Calculated properties

According to r2SCAN+U, cubic Ba$_2$CuO$_6$Sb (Fm$\bar{3}$m) has an incompressibility of 133 GPa.

At the r²SCAN level, monoclinic CuHgO$_2$ (P2$_1$/c) shows an incompressibility of 75 GPa.

At the r2SCAN+U level, monoclinic F$_2$NaO$_4$SV (P2$_1$/c) shows an incompressibility of 29 GPa.

At the r2SCAN+rVV10 level, SrSiN2 (P21/c) shows an incompressibility of 114 GPa.

According to r²SCAN, tetragonal CoLa (I4$_1$/amd) has an incompressibility of 32 GPa.

At the r²SCAN level, tetragonal Mn$_2$Nb$_5$O$_4$ (I4/mmm) shows an incompressibility of 251 GPa.

At the r²SCAN level, FeRuO4 (P21/c) shows an incompressibility of 191 GPa.

At the r²SCAN level, MnAl (P42/mmc) shows an incompressibility of 109 GPa.